Crystal  Symmetry  System  Method  Calculated widest gap near the Fermi level [eV]  Calculated gap between filled and empty levels [eV]
ordered Mg0.75Hg0.25S  #65  neutral S_Hg, supercell size: 32 atoms  DFT-HSE06  1.097  1.097